crystal & symmetry & system & expt. & functional & result \\
\hline
Cl20 H20 K1 N5 Ta6 & Cm & - & - & r²SCAN & total magnetic moment per atom 0.0 Bohr magnetons per atom \\
N5 Nb2 Sc1 Zn1 & Cm & - & - & r²SCAN & theoretical density 5.51 g/cm^3; E$_{compound}$ − E$_{competing}$ phases 145 meV per atom; E$_{coh}$ 5.76 eV per atom \\
Fr2 Pt1 Sb2 (1 1 0) & Cmcm & - & - & r²SCAN+rVV10 & E$_{surf}$ 0.2 J/m² \\
O3 Sc2 & R$\bar{3}$c & - & O3 Sc2 (Ia-3): bulk modulus = 154 GPa & r²SCAN & B$_{0}$ 189 GPa \\
Ca3Pm3TlCSbN & P4mm & - & - & r²SCAN & rigidity modulus 51.4 GPa; modulus of elasticity 122 GPa \\
Ba1 Cd4 O8 Pb2 Sr1 (2 1 1) & I4/mmm & - & - & r²SCAN & E$_{surf}$ 0.1 J/m² \\
As9 Ge3 Pt1 Sc1 & Pm & - & - & r²SCAN+rVV10 & theoretical density 5.94 g/cm^3; E$_{coh}$ 3.84 eV per atom; electronic DOS g(E$_{F}$) 0.134 per eV per atom \\
Fe2 Ga1 O6 V1 & R3 & - & - & r²SCAN+U & volume 10 Å³/atom \\
Ba3 Rh1 Se5 & P6$_{3}$/mcm & - & - & r²SCAN & volume 28 Å³/atom \\
F2 N1 Ta1 & P2$_{1}$/m & - & - & r²SCAN+rVV10 & volume 12 Å³/atom \\
MnNb3Se8 & R3m & - & - & r²SCAN+rVV10 & theoretical density 6.12 g/cm^3; E$_{compound}$ − E$_{competing}$ phases 51 meV per atom; E$_{coh}$ 4.66 eV per atom \\
C2 Re1 W1 & R$\bar{3}$m & - & - & r²SCAN & volume 12 Å³/atom \\
Hf1 Na3 O5 Tb1 & P2/c & - & - & r²SCAN & theoretical density 6.29 g/cm^3; E$_{compound}$ − E$_{competing}$ phases 15 meV per atom \\
Fe1 In1 O3 & C2/m & - & - & r²SCAN & spin-spiral energy gain over the lowest collinear state 0.0 meV per magnetic atom; canting angle from collinear alignment of the spin spiral's closest spins that rotate relative to each other 0.00 deg; spin rotation per unit length along the spiral propagation direction 0 ° per nm \\
Ca2 Cu1 Mo1 & Cmcm & - & - & r²SCAN & largest atom-resolved magnetic moment 0.07 μB; saturation magnetisation μ_0M_s 0.00 T; abs((N_↑ − N_↓)/(N_↑ + N_↓)) at E$_{F}$ 1 %; magnetic energy difference ΔE = E$_{other}$ − E$_{FM}$ (lowest-energy other order) 15 meV per magnetic atom \\
Cu1 Pr1 Se3 Sr1 & Pnma & - & - & r²SCAN+rVV10 & volume 26 Å³/atom \\
In1 Ni2 Sb3 & P2$_{1}$/m & - & - & r²SCAN+rVV10 & total magnetic moment per atom 0.0 Bohr magnetons per atom \\
Bi1 Co5 Ti1 & P$\bar{3}$ & - & - & r²SCAN & formation energy 0.0 eV per atom \\
Ta2NbCo9 & P-3m1 & double counting: fixed, bands: r2scan, kelvin: 600 & - & r²SCAN+DMFT at 600 K with a fixed double counting & proportion of states on the magnetic ions at the poorer edge of the DMFT band gap, defined as 0 if the gap is absent or set by a broad band 0.00 % \\
Mo1 N5 Nb1 Zr1 & Pnma & - & - & r²SCAN & theoretical density 5.66 g/cm^3; E$_{compound}$ − E$_{competing}$ phases 62 meV per atom; E$_{coh}$ 6.20 eV per atom \\
Ag1 Be1 Li1 S4 Si1 & Pc & - & - & r²SCANh & total magnetic moment per atom 0.0 Bohr magnetons per atom \\
C10 Ca2 Mg7 N20 Tc1 & P$\bar{3}$m1 & - & - & r²SCAN & wavenumber of the lowest optical phonon at the Γ point 9 cm-1; highest zone-centre vibrational wavenumber excluding the longitudinal-optical (LO) shift 2282 cm-1 \\
Rh2 Ru1 Te6 & C2/m & - & - & r²SCAN+rVV10 & theoretical density 8.44 g/cm^3; E$_{compound}$ − E$_{competing}$ phases 3 meV per atom; E$_{coh}$ 4.16 eV per atom; electronic DOS g(E$_{F}$) 0.13 per eV per atom \\
C1 In2 Ti1 & I4/mmm & - & - & r²SCAN & theoretical density 6.42 g/cm^3; E$_{compound}$ − E$_{competing}$ phases 150 meV per atom; E$_{coh}$ 4.61 eV per atom; electronic DOS g(E$_{F}$) 0.30 per eV per atom \\